Pd2Ni3 [Immm], (001) surface, 19.9 Å film | PBEsol | mean density of states in a window of roughly ±0.2 eV centred on EF: 1.658 states/eV per atom | near-EF spin polarization: -78.12 % | largest atomic spin magnetic moment: 0.826 μB
Cd2SeSO8 [No. 6] | PBE0@PBE | theoretical bandgap: 4.8 eV
Ag2BiO3 [Pc], neutral Ag vacancy (site 1 of 4), 24-atom cell | PBEsol | average outward displacement of the defect's nearest neighbors: 0.191 Å | maximum displacement of a host atom from its unrelaxed position: 0.317 Å
SrPd2Ge2 [I4/mmm], neutral Pd vacancy, 25-atom cell, from the pure elements | PET-OMAD-S (machine-learned potential) | defect formation enthalpy ΔHf: 1.5 eV